Computed values

We ran r²SCAN on hydrogen at an interstitial site adjacent to a zinc-on-gallium antisite (H_i–Zn_Ga) in monoclinic InGaZnO4 (space group No. 10) (0 charge state, Ga and Zn arranged in ordered rows) and found that its atoms-in-molecules (AIM) charge of one oxygen atom 5.1 Å from the defect's center is -1.31 e.
We ran r2SCAN on r2SCAN+rVV10 geometries on an O atom (bonded to H and S; donating an H bond to O) of intact adsorbed MeSO3H on (2×2)-O_hcp/Ru(0001) at θ_O = 0.25 (areal coverage of 0.99 per square nanometer) (remark: at best metastable, as a reacted form is lower) and found that its Bader atomic charge q(O) in the electronic ground state is -1.32 e, its Q_Bader of O (final state, incl. core-hole charge) is -0.78 e and its change in adsorbate Bader electron population from the ground state to the core-hole state (overestimates electron transfer) is 0.30.
We ran r2SCAN on r2SCAN+rVV10 geometries on a surface O atom (bonded to 2 H and Zn; donating 2 H bonds to O; 0.5 Å above the adsorbate-free surface's top heavy atom) beside reacted acetic acid (split into C2H3O2 (on Zn) and H (on O)) on hydroxylated wurtzite ZnO(0001) (5.6 bridging OH/nm²) (areal coverage of 0.92 per square nanometer) (remark: the slab has an unscreened polarization field; other products may be lower) and found that its Bader atomic charge q(O) in the electronic ground state is -1.34 e and its Q_Bader of O (final state, incl. core-hole charge) is -0.86 e.
We ran r²SCAN on interstitial Ir in monoclinic HfO2 (space group P21/c) (charge -1, atom: O with 1 Ir at 2.00 Å and 3 Hf at 2.13 to 2.21 Å, 2.0 Å from the defect) and found that its ground-state q_Bader(O) is -1.17 e and its change in O Bader charge relative to the perfect crystal is 0.12 e.
We ran r²SCAN on a vacant oxygen site adjacent to fluorine at the oxygen position (Va_O–F_O) in alpha-quartz SiO2 (charge +1, atom: O with 2 Si at 1.60 to 1.65 Å, 2.4 Å from the defect) and found that its ground-state q_Bader(O) is -1.60 e and its change in O Bader charge relative to the perfect crystal is 0.02 e.
We ran r2SCAN on r2SCAN+rVV10 geometries on an O atom (bonded to H and C, and to Zr of the surface; donating an H bond to O) of intact adsorbed acetylacetone (enol) on hydroxylated monoclinic ZrO2 (-111) facet with 4.5 μ-OH groups per nm² (areal coverage of 0.75 per square nanometer) (remark: at best metastable, as a reacted form is lower; a bond of the surface opens) and found that its Bader atomic charge q(O) in the electronic ground state is -1.27 e, its Q_Bader of O (final state, incl. core-hole charge) is -0.76 e and its change in adsorbate Bader electron population from the ground state to the core-hole state (overestimates electron transfer) is 0.19.
When an added O atom (bonded to 2 Ti at 1.86 to 2.08 Å and 1 Zr at 1.99 Å; 1.7 Å into the amorphous ZrO2 from the electrode's outer plane) at interstitial O (1.7 Å into the amorphous ZrO2 from the electrode's outer plane) in a stack of amorphous ZrO2 between TiN(001) electrodes with 5.2 more O per nm² is calculated with r²SCAN (remark: one small model of the interface; includes a wider rearrangement of the stack; atoms move off their sites), the net atomic charge of O from Bader analysis of the ground state is -1.17 e and the electron gain on the core-hole atom in bands within about 1 eV of the Fermi level is -0.01.
When niobium at the germanium position (Nb_Ge) in rutile GeO2 (charge +1, atom: O with 2 Ge at 1.89 Å and 1 Nb at 1.97 Å, 2.0 Å from the defect) is calculated with r²SCAN, the ground-state q_Bader(O) is -1.26 e and the change in O Bader charge relative to the perfect crystal is 0.03 e.
When a surface O atom (bonded to 2 H and Al; donating an H bond to I; 0.1 Å below the adsorbate-free surface's top heavy atom) beside reacted HI (split into I (with no bond to the surface) and H (on O)) on OH-terminated amorphous Al2O3 (7.2 OH nm⁻²) (areal coverage of 0.90 per square nanometer) is calculated with r2SCAN on r2SCAN+rVV10 geometries (remark: one small patch, and a learned potential made the glass; the surface is metastable, as it has a lower form; other products may be lower), the Bader atomic charge q(O) in the electronic ground state is -1.43 e and the Q_Bader of O (final state, incl. core-hole charge) is -1.02 e.
When N on O's site next to a vacancy of In in bixbyite In2O3 (space group Ia-3) (charge +2, on the In site with 6 O at 2.13 to 2.23 Å) is calculated with r²SCAN, the atoms-in-molecules (AIM) charge of one oxygen atom 3.4 Å from the defect's center is -1.26 e, the atoms-in-molecules (AIM) charge of one oxygen atom 3.6 Å from the defect's center is -1.26 e, the atoms-in-molecules (AIM) charge of one indium atom 3.6 Å from the defect's center is 1.92 e, the atoms-in-molecules (AIM) charge of one indium atom 3.7 Å from the defect's center is 1.91 e, the atoms-in-molecules (AIM) charge of one oxygen atom 3.9 Å from the defect's center is -1.28 e and the atoms-in-molecules (AIM) charge of one oxygen atom 4.6 Å from the defect's center is -1.27 e.
We ran r²SCAN on In on Sn's site next to Nb on Sn's site in rutile SnO2 (space group P42/mnm) (charge 0) and found that its 2-atom average of the O net atomic charge (Bader) at 1.4 Å from the defect center is -1.21 e, its 4-atom average of the O net atomic charge (Bader) at 2.6 Å from the defect center is -1.27 e, its 2-atom average of the O net atomic charge (Bader) at 3.4 Å from the defect center is -1.27 e, its 2-atom average of the O net atomic charge (Bader) at 3.5 Å from the defect center is -1.29 e, its 2-atom average of the O net atomic charge (Bader) at 3.9 Å from the defect center is -1.29 e and its 2-atom average of the Sn net atomic charge (Bader) at 4.8 Å from the defect center is 2.58 e.
We ran r2SCAN on r2SCAN+rVV10 geometries on a surface O atom (bonded to H and 3 Mo; donating an H bond to O; 0.2 Å above the adsorbate-free surface's top heavy atom) beside reacted MeSO3H (split into CH3O3S (on Mo) and H (on O)) on Mo(110)-(2×1) with 0.5 ML of O in threefold hollow sites (areal coverage of 0.89 per square nanometer) (remark: other products may be lower) and found that its Bader atomic charge q(O) in the electronic ground state is -1.30 e and its Q_Bader of O (final state, incl. core-hole charge) is -0.89 e.
We ran r2SCAN on r2SCAN+rVV10 geometries on an O atom (in ClMoO2; bonded to Mo, and to 2 W of the surface) of the adsorbed product of the step MoO2Cl2 → MoO2Cl* + Cl* on bare W(110) (coverage 0.88 per nm²) (remark: the product may have lower forms) and found that its Bader atomic charge q(O) in the electronic ground state is -1.13 e, its Q_Bader of O (final state, incl. core-hole charge) is -0.77 e and its change in adsorbate Bader electron population from the ground state to the core-hole state (overestimates electron transfer) is 0.77.
We ran r²SCAN on carbon at the oxygen position adjacent to aluminum at the zirconium position (C_O–Al_Zr) in monoclinic HfZrO4 (space group No. 7) (ferroelectric orthorhombic phase with alternating (001) planes of Hf and Zr, q = +3, at the O site neighboring 2 Zr at 2.04–2.16 Å and 1 Hf at 2.13 Å) and found that its atoms-in-molecules (AIM) charge of one oxygen atom 1.9 Å from the defect's center is -1.28 e, its atoms-in-molecules (AIM) charge of one oxygen atom 2.0 Å from the defect's center is -1.31 e, its atoms-in-molecules (AIM) charge of one oxygen atom 2.3 Å from the defect's center is -1.43 e, its 2-atom average of the O net atomic charge (Bader) at 2.4 Å from the defect center is -1.44 e, its atoms-in-molecules (AIM) charge of one oxygen atom 2.6 Å from the defect's center is -1.41 e and its atoms-in-molecules (AIM) charge of one oxygen atom 2.9 Å from the defect's center is -1.31 e.